DFT results

With r²SCAN+rVV10, we obtain for Na2PbTeSe [Cmcm] an electron effective mass along the a axis of 0.12 m_e, an electron effective mass m_e* along the c direction of 0.18 m_e and an electron m* (∥ b) of 3.1 m_e.

Calculations on RuC3O3Br2 [C2/m, No. 12] with r²SCAN+rVV10 yield an electron m* (∥ b) of 3.1 m_e, an electron m* at 8° relative to the a axis of 5.1 m_e and an electron mass 8° off the ab-plane normal of 14 m_e.

With r²SCAN+rVV10, we obtain for UHBr2 [R3m, No. 160] a m_e* in the ab plane of 1.5 m_e and an electron effective mass m_e* along the c direction of 16 m_e.

Calculations on NaLiOsBr6 [P-31c, No. 163] with r²SCAN+rVV10 yield a m_e* in the ab plane of 12 m_e and an electron effective mass m_e* along the c direction of 5.7 m_e.